When Mo5Ta (10-10) (P-3m1, no. 164) (15.5 Å slab) is calculated with MS0, the work function is 4.01 eV. When Ga substituting for Ge (site 7 of 7) in Ge7Si5C2 (R3m) (1 in 21) is calculated with DFT-r2SCAN, the density of states within about 0.4 eV of the Fermi level is 0.089 states/eV per atom. When Mo4NbTa2Ti (11-20) (R-3m, no. 166) (6.8 Å slab) is calculated with DFT-r2SCAN, the theoretical band gap is 0.00 eV. We ran DFT-HSE06 on substitutional Pd on the Pt site (PdPt) in PtY2 (Pnma, no. 62) (sublattice concentration 1/8) and found that its density of states within about 0.4 eV of the Fermi level is 0.765 states/eV per atom. We ran DFT-r2SCAN on Ir2Pt (100) (I4/mmm, no. 139) (5.5 Å slab) and found that its work function is 5.20 eV. We ran HISS on Hf6Sn2Zn (10-10) (P-62m, no. 189) (19.8 Å slab) and found that its theoretical band gap is 0.00 eV. We ran DFT-PBEsol on a neutral Al vacancy defect (Va_Al) (site 2 of 2) in Al3MnV12 (Pmmm, no. 47) (supercell size: 32 atoms) and found that its density of states within about 0.4 eV of the Fermi level is 1.216 states/eV per atom. When the (11-20) surface of SrNiAl2 (R3m) (8.4 Å film) is calculated with r2SCAN+rVV10, the work function is 3.52 eV. When Ni substituting for Co in CoGa2 (Fddd) (1 in 12) is calculated with DFT-PBEsol, the density of states within about 0.4 eV of the Fermi level is 0.664 states/eV per atom. We ran EAM (force field) on Co4Fe7Ni4Pd4Pt (I4mm, no. 107) and found that its bulk modulus is 173 GPa. We ran DFT (LDA) on Pd2SrZr (110) (P4/mmm, no. 123) (4.8 Å slab) and found that its theoretical band gap is 0.00 eV. When GeTh2 (101) (I4/mcm, no. 140) (11.6 Å slab) is calculated with N12 (remark: doubtful: it includes the strain energy of another functional's geometry), the surface energy is 1.51 J/m². When a neutral Co antisite on the Ag site (CoAg) (next to 4 Ag, 4 Co and 4 Ir) in Ag3Co3CuIr (P-4m2, no. 115) (32-atom supercell, elemental reference states) is calculated with DFT-PBEsol, the defect formation energy is -0.36 eV. We ran DFT-r2SCAN on Ni3Zn (I4/mmm, no. 139) and found that its lattice constant a is 3.554 Å and its lattice constant c is 13.93 Å. We ran DFT-HSE06 on a neutral Pd vacancy defect (VPd) in Ga3Pd2Y2 (C2/m, no. 12) (supercell size: 28 atoms) and found that its density of states within about 0.4 eV of the Fermi level is 0.452 states/eV per atom. We ran DFT (LDA) on substitutional Mn on the Co site (MnCo) in CoRuSc2 (Fm-3m, no. 225) (sublattice concentration 1/8) and found that its density of states within about 0.4 eV of the Fermi level is 0.730 states/eV per atom, its spin polarisation near the Fermi level is -10.38 %, its net spin moment of the cell is 3.571 μB and its largest spin moment on one atom is 3.094 μB.